With optB86b-vdW+U, we obtain for Ge2TiSiO8 in Pmmm (remark: doubtful: it includes the strain energy of another functional's geometry) an energy of mixing from GeSiO4 and GeTiO4 in the Pmmm structure of 13.24 meV/atom.